Simulation summary

In2Al2GaAs4Sb (Cm) by r2SCAN => heat of formation -0.4 eV per atom
PdAuAg$_6$ (P4/mmm, No. 123) by r2SCAN => electronic DOS in a window of about ±0.4 eV centered on the Fermi energy 0.239 states/eV per atom
Fe$_7$Co (Im$\bar{3}$m, No. 229), gold replacing cobalt, 1 in 4 by PBE => a-axis lattice constant 5.736 angstrom, mean distance between the dopant and its 8 nearest neighbours 2.579 angstrom, change in cell volume per atom 2.838 %
SnSSe, two-dimensional crystal by PBEsol => electron affinity (EA) 5.3 eV
ReSTe (I$\bar{4}$m2, No. 119), neutral missing tellurium atom, 24-atom cell, from the pure elements by PBE => ΔE$_f$ 2.2 eV
C (Fd-3m), (110) surface, 8.8 Å film, hydrogen-capped by PBE => ionization potential 3.1 eV
TiPd$_2$PtSi$_3$Ge (Pm, No. 6) by PET-OMAD-S (machine-learned potential) => B$_0$ 147 GPa
Mg2HgZnO4 (Amm2), (010) surface, 15.9 Å film by r2SCAN => calculated direct band gap 0.860 eV
FeNiB$_2$ (100) (Pmn2$_1$, No. 31), 9.2 Å film by MACE-MPA-0 (machine-learned potential) => surface formation energy 2.5 J m-2
Ag$_3$Au, film, in (111) orientation,, about 9 Å thick, with Sn for the outermost Au by PBE (remark: doubtful) => electronic DOS in a window of about ±0.2 eV centered on the Fermi energy 0.247 states/eV per atom
ordered InBr$_{0.5}$I$_{0.5}$ (Amm2, No. 38), two-dimensional crystal, 3 layers by HSE06@PBE => calculated band gap 1.7 eV
Ga4TeSe3 (P3m1), neutral Te vacancy, 32-atom cell, from the pure elements by PET-OMAD-S+D3(BJ) (machine-learned potential) => ΔE$_f$ 1.8 eV
Hf$_5$Si$_3$N (P6$_3$/mcm, No. 193), zirconium replacing hafnium (8-fold site), 1 in 20 by MACE-MPA-0 (machine-learned potential) => substitution energy E$_{sub}$ -0.1 eV
yttrium niobate (P2/c, No. 13) by PBEsol => heat of formation -3.3 eV per atom
cubic BaSnO3 (Pm-3m), neutral Sn vacancy, 35-atom cell by PBEsol => total magnetization of the cell 4 μB, maximum site-projected spin moment 0.379 μB
demicheleite-(Br) (BiSBr) (Pnma), neutral S vacancy, 24-atom cell by RPBE+D3(BJ) => calculated largest energy gap near the Fermi level 1.554 eV, calculated ε(lowest unoccupied) − ε(highest occupied) 1.554 eV [experimental value: undoped BiSBr (Pnma): optical gap = 1.96 eV (optical absorption)]
L12 Pt$_3$Zn (111), 4.5 Å film by r2SCAN => electronic DOS in a window of about ±0.2 eV centered on the Fermi energy 0.864 states/eV per atom
MnPdGe (P$\bar{6}$2m, No. 189) by LDA => spin polarization near E$_F$ -40.23 %, maximum site-projected spin moment 3.108 μB
CoPt (C2/m) by MEAM (force field) => Hill shear modulus 70.17 GPa, VRH Young's modulus 191.0 GPa, Poisson's ratio ν$_H$ in the Hill approximation 0.361, longitudinal sound velocity v$_l$ (polycrystalline) 4.541 km/s, speed of sound (shear waves, polycrystal) 2.119 km/s, Θ$_D$ (elastic) 298.4 K [experimental value: CoPt (phase not stated): Young's modulus = 196.13 GPa (tempered after quenching, partly ordered)]
hcp Co (P63/mmc), (0001) surface, 5.9 Å film by PBEsol => electronic DOS in a window of about ±0.2 eV centered on the Fermi energy 1.177 states/eV per atom, spin polarization near E$_F$ -73.77 %, maximum site-projected spin moment 1.652 μB
MoGe (10$\bar{1}$0) (P6/mmm, No. 191), 6.2 Å film by LDA => electronic DOS in a window of about ±0.2 eV centered on the Fermi energy 0.795 states/eV per atom
HfZrC2 (R-3m), neutral Hf-on-Zr antisite, 28-atom cell by PBEsol => electronic DOS in a window of about ±0.4 eV centered on the Fermi energy 0.158 states/eV per atom
ordered Hf$_{0.5}$Ti$_{0.5}$Si$_2$ (Amm2, No. 38) by PBEsol => V/N 15 Å3/atom
NbWCr2N2 (P4/nmm), (100) surface, 9.0 Å film by PBE (remark: doubtful) => surface formation energy 2.9 J m-2
HfSSe (P3m1, No. 156), chlorine replacing selenium (site 1 of 4), 25% Cl by PBE+D3(BJ) => calculated ε(lowest unoccupied) − ε(highest occupied) 0.000 eV
CuPt-ordered GaAlAs2 (R3m), (11-20) surface, 8.1 Å film by HSEsol => calculated direct band gap 2.071 eV
HfVB4 (Immm) by AM05 (remark: doubtful: it includes the strain energy of another functional's geometry) => heat of formation -0.9 eV per atom
W2HfMoSe8 (P1, No. 1) by vdW-DF2 => heat of formation -0.6 eV per atom
ordered In$_{0.5}$Ga$_{0.5}$AlPN (Pm, No. 6) by MACE-MPA-0 (machine-learned potential) => heat of formation -0.5 eV per atom
Hg3ZnTe4 (P-43m), Bi substituting for Te, 1 in 16 by PBEsol => a-axis lattice constant 6.408 angstrom, mean distance between the dopant and its 4 nearest neighbours 2.765 angstrom, change in cell volume per atom 0.254 %
gallium(II) telluride (R3m, No. 160), two-dimensional crystal, 2 layers by PBE+D3(BJ) => hole eff. mass (directional harmonic avg.) 1.133 m₀
TiNbO$_4$ (100) (I$\bar{4}$m2, No. 119), 7.9 Å film by PBE => surface formation energy 0.6 J m-2